compound & system & method & ²⁵Mg quadrupolar coupling constant C$_Q$ [MHz] & spin density integrated over the atom's Voronoi cell [electrons] \\
\hline
rocksalt MgO & silver-on-magnesium substitution, charge 0, spin 1/2, about D4h symmetry, nucleus: Mg with 6 O at 2.09 to 2.13 Å, 2.99 Å from the atom with the most spin, mean of 8 alike & PBEsol on HSE06 geometries & 1.58 & -0.002 \\
wurtzite AlN & magnesium-yttrium pair (Mg$_\text{Al}$–Y$_\text{Al}$), charge +1, spin 1, about C1 symmetry, nucleus: Mg with 4 N at 1.96 to 2.11 Å, part of the defect, 2.1 Å from the atom with the most spin & r2SCAN on HSE06 geometries & -15.2 & 0.029 \\